Simulation summary

G0W0@ωB97X-D3(BJ)//ωB97X-D3(BJ) predicts that gaseous Pd(OAc) (name: (acetato)palladium) (remark: not checked against measurements) has a BE of occupied level 7 (levels counted from the highest, degeneracies grouped) of 10.5 eV, a BE of occupied level 8 (levels counted from the highest, degeneracies grouped) of 10.6 eV, a BE of occupied level 9 (levels counted from the highest, degeneracies grouped) of 10.9 eV, a BE of occupied level 10 (levels counted from the highest, degeneracies grouped) of 11.3 eV, a BE of occupied level 11 (levels counted from the highest, degeneracies grouped) of 11.7 eV and a BE of occupied level 12 (levels counted from the highest, degeneracies grouped) of 12.1 eV.

PBEsol ΔSCF on HSE06 geometries gives an Al atom (bonded to 5 O at 1.85 to 1.93 Å; 2.3 Å from the defect's centre; 0.7 Å into the amorphous Al2O3 from the interface) at an O vacancy (charge 0; 0.4 Å into the amorphous Al2O3 from the interface) in a stack of Al2O3 on In3GaZn2O8 (both amorphous) (remark: atoms' shifts narrowly missed their lab check; one small model of the interface; the frozen core made Al's shifts 12% off in test molecules) an Al 2p XPS peak shift toward higher binding energy from the average position inside the amorphous Al2O3 before the defect is introduced of 0.43 eV, an Al 2p initial-state shift with respect to the average binding energy in the interior of the amorphous Al2O3 without the defect of 0.72 eV and a final-state contribution to the Al 2p core-level shift relative to the mean line inside defect-free amorphous Al2O3 of -0.29 eV.

r²SCAN+rVV10 gives the O3 adsorption complex on clean Ni(100) (molecularly adsorbed at 1.04 per nm²) (remark: at best metastable, as a reacted form is lower in r2SCAN+rVV10) a sum of the net atomic Bader charges over the adsorbate of -1.16 e, a change in surface work function due to the adsorbate of 0.39 eV and a size of the Hirshfeld-partitioned spin moment on the adsorbed species of 0.19 μB.

RPBE on r²SCAN geometries gives an Os-on-Mo substitution in orthorhombic Mo2C (space group Pbcn) (chemical-potential range limited by precipitation of the pure elements or by vacancies forming spontaneously, without other compounds as competing phases) (remark: not checked against measurements) a solution energy of Os under Mo-rich conditions, relative to bulk Os of 1.15 eV and a solution energy of Os under C-rich conditions, relative to bulk Os of 0.88 eV.